Simulation summary

At the DFT (r2SCAN) level, a Ge substitutional on Cu (Ge_Cu) in SnCu3 (P6_3/mmc) (substituted fraction x = 1/18) (remark: doubtful) shows a substitutional energy of 1.16 eV.
At the SOGGA level, a Sn substitutional on Al (Sn_Al) (site 1 of 3) in Al8CoHf2 (Cmmm) (substituted fraction x = 1/24) (remark: doubtful: it includes the strain energy of another functional's geometry) shows a substitutional energy of 0.69 eV.
At the SevenNet-l3i5 (machine-learned potential) level, a Bi substitutional on Sn (Bi_Sn) (site 2 of 2) in SnGeO4 (Pmmm) (substituted fraction x = 1/6) shows a substitutional energy of 3.08 eV.
According to DFT (r2SCAN), a Sb substitutional on Se (Sb_Se) (site 4 of 5) in Hf4S2Se5Te (Pm) (substituted fraction x = 1/20) (remark: doubtful: it includes the strain energy of another functional's geometry) has a substitutional energy of 2.98 eV.
According to DFT (r2SCAN), a Cu substitutional on Ga (Cu_Ga) in SnAl3Ga2Ba5 (P-6m2) (substituted fraction x = 1/6) has a substitutional energy of 1.06 eV.
According to BEEF-vdW, a La substitutional on Ba (La_Ba) in GaSrBa2 (P4/mmm) (substituted fraction x = 1/16) (remark: doubtful: it includes the strain energy of another functional's geometry) has a substitutional energy of 0.16 eV.
At the MACE-MPA-0 (machine-learned potential) level, a Fe substitutional on Pt (Fe_Pt) in Pt2Rh2Ti3 (C2/m) (substituted fraction x = 1/8) shows a substitutional energy of 1.34 eV.
At the vdW-DF3-opt2 level, a Te substitutional on Se (Te_Se) in GeSe2 (germanium diselenide) (I-42d) (substituted fraction x = 1/32) (remark: doubtful: it includes the strain energy of another functional's geometry) shows a substitutional energy of 0.47 eV.
At the hybrid DFT (HSE06) level, a Sb substitutional on Si (Sb_Si) (site 4 of 4) in Ni3RuTi4Si4 (Pm) (substituted fraction x = 1/8) shows a substitutional energy of 0.97 eV.
According to DFT (PBEsol), Sn substituting for Al in CoPtNiAl (Cm) (1 in 9) has a substitutional energy of 1.70 eV.
According to DFT-LDA, a Cu substitutional on Hf (Cu_Hf) (13-fold site) in Hf3Te2 (I4/mmm) (substituted fraction x = 1/15) (remark: doubtful: it includes the strain energy of another functional's geometry) has a substitutional energy of 1.69 eV.
At the DFT (r2SCAN) level, Cd substituting for Zn (site 1 of 6) in AgZn3InS5 (P1) (1 in 12) shows a substitutional energy of 0.40 eV.